CaMg8 in I4/mmm, substitutional Cd impurity at the Mg site (next to 1 Ca and 11 Mg), on 1 of 24 sublattice sites
functional: DFT-PBEsol
density of states within about 0.4 eV of the Fermi level: 0.482 states/eV per atom

NiAgCu2In8 in C222, substitutional Co impurity at the Cu site (next to 8 In and 2 Ni), on 1 of 6 sublattice sites
functional: HISS
density of states within about 0.4 eV of the Fermi level: 0.317 states/eV per atom

gamma′-trinickel aluminide in Pm-3m, substitutional Fe impurity at the Al site, 25% Fe substitution
functional: SCAN
density of states within about 0.4 eV of the Fermi level: 0.536 states/eV per atom
spin polarisation near the Fermi level: -50.55 %
net spin moment of the cell: 8.075 μB
largest spin moment on one atom: 3.212 μB

La5IrGa2 in Pbam
functional: vdW-DF
density of states within about 0.4 eV of the Fermi level: 1.116 states/eV per atom

MoSi5C6 in P3m1
functional: BLYP
density of states within about 0.4 eV of the Fermi level: 0.186 states/eV per atom

NbTi2Si2C5 in P3m1, substitutional N impurity at the C site (next to 3 Si and 1 Ti), on 1 of 15 sublattice sites
functional: BEEF-vdW
density of states within about 0.4 eV of the Fermi level: 0.352 states/eV per atom

V6RhGa in Pm-3, neutral missing vanadium atom, 32-atom host supercell
functional: r²SCAN+SOC
density of states within about 0.4 eV of the Fermi level: 0.996 states/eV per atom

HfCo4Zn8 in C2/m
functional: HSE03
density of states within about 0.4 eV of the Fermi level: 0.314 states/eV per atom
spin polarisation near the Fermi level: 10.44 %
largest spin moment on one atom: 1.808 μB

LaCu2GaGe in P4/nmm
functional: DFT-HSE06
density of states within about 0.4 eV of the Fermi level: 0.342 states/eV per atom

V6IrGa in Pm-3
functional: rVV10
density of states within about 0.4 eV of the Fermi level: 1.008 states/eV per atom

Co5Ag2Cu in P3m1, Cd substituting for Ag (next to 6 Ag and 6 Co), 12.5% Cd
functional: DFT-PBEsol
density of states within about 0.4 eV of the Fermi level: 0.878 states/eV per atom
spin polarisation near the Fermi level: -58.33 %
net spin moment of the cell: 32.3 μB
largest spin moment on one atom: 1.720 μB

Ga3AlN2As2 in Pm, neutral Li at an interstitial site, 32-atom host supercell
functional: DFT-PBEsol
density of states within about 0.4 eV of the Fermi level: 0.120 states/eV per atom

Sr2Pd3Ge in R-3m, neutral Ge on the Pd site, 24-atom host supercell
functional: DFT-r2SCAN
density of states within about 0.4 eV of the Fermi level: 0.412 states/eV per atom

θ-tantalum mononitride in P-6m2, substitutional Ni impurity at the Ta site, on 1 of 18 sublattice sites
functional: SOGGA
density of states within about 0.4 eV of the Fermi level: 0.157 states/eV per atom

permingeatite (Cu3SbSe4), substitutional Si impurity at the Cu site (site 2 of 2), on 1 of 24 sublattice sites
functional: DFT-PBEsol
density of states within about 0.4 eV of the Fermi level: 0.411 states/eV per atom

Sc3Pt4In in R-3m, neutral missing In atom, 32-atom host supercell
functional: HSE12
density of states within about 0.4 eV of the Fermi level: 0.394 states/eV per atom

AgCu2TiS4 in I-42m
functional: DFT-r2SCAN
density of states within about 0.4 eV of the Fermi level: 0.657 states/eV per atom

Sr2Zn4AlGe3 in P-4m2, neutral Sr vacancy, 30-atom cell
functional: BEEF-vdW
density of states within about 0.4 eV of the Fermi level: 0.274 states/eV per atom

Au6InSb in Pmm2
functional: mBEEF
density of states within about 0.4 eV of the Fermi level: 0.259 states/eV per atom

Pt5Ag3 in Cm, Fe substituting for Pt (site 1 of 3), 1 in 20
functional: vdW-DF
density of states within about 0.4 eV of the Fermi level: 0.748 states/eV per atom
spin polarisation near the Fermi level: -6.00 %
net spin moment of the cell: 3.759 μB
largest spin moment on one atom: 3.165 μB

HfCo2Ga in P4/mmm, substitutional Al impurity at the Co site, on 1 of 16 sublattice sites
functional: HSEsol
remark: doubtful: the average over energy may be far from the value at the Fermi level itself, and can even change the other way
density of states within about 0.4 eV of the Fermi level: 0.345 states/eV per atom

Ta2W3C5 in P-6m2, neutral W vacancy (site 2 of 2), 40-atom cell
functional: HISS
density of states within about 0.4 eV of the Fermi level: 0.314 states/eV per atom

Y3Zn2Si4 in C2/m, neutral Y interstitial, 27-atom cell
functional: DFT-HSE06
density of states within about 0.4 eV of the Fermi level: 0.283 states/eV per atom

Cr3Si-type Ti3Pt
functional: r²SCAN+SOC
density of states within about 0.4 eV of the Fermi level: 1.162 states/eV per atom

MgCo6Zn6 in C2/m, substitutional Au impurity at the Co site (site 1 of 2), on 1 of 12 sublattice sites
functional: DFT (LDA)
density of states within about 0.4 eV of the Fermi level: 0.869 states/eV per atom
spin polarisation near the Fermi level: -53.49 %
net spin moment of the cell: 12.82 μB
largest spin moment on one atom: 1.340 μB

Y7RuI12 in R-3
functional: DFT-r2SCAN
density of states within about 0.4 eV of the Fermi level: 0.418 states/eV per atom
spin polarisation near the Fermi level: -23.43 %
largest spin moment on one atom: 0.085 μB

AlB2-type hafnium diboride, substitutional Pd impurity at the Hf site, on 1 of 8 sublattice sites
functional: DFT-r2SCAN
density of states within about 0.4 eV of the Fermi level: 0.158 states/eV per atom

LuAu4 in I4/m
functional: HISS
density of states within about 0.4 eV of the Fermi level: 0.209 states/eV per atom

FeCoSn4 in I422, neutral missing Sn atom, 24-atom host supercell
functional: DFT-PBEsol
density of states within about 0.4 eV of the Fermi level: 0.824 states/eV per atom
spin polarisation near the Fermi level: -36.49 %
largest spin moment on one atom: 1.744 μB

Zr6VTe2 in P-62m, substitutional Br impurity at the Te site, 25% Br substitution
functional: DFT-r2SCAN
density of states within about 0.4 eV of the Fermi level: 0.874 states/eV per atom

Fe2CoAl4 in I4/mmm
functional: N12
remark: doubtful: the average over energy may be far from the value at the Fermi level itself, and can even change the other way
density of states within about 0.4 eV of the Fermi level: 0.731 states/eV per atom

Sr2Pd3InGe4 in C222, substitutional Si impurity at the Ge site (site 2 of 3), on 1 of 12 sublattice sites
functional: MS0
density of states within about 0.4 eV of the Fermi level: 0.407 states/eV per atom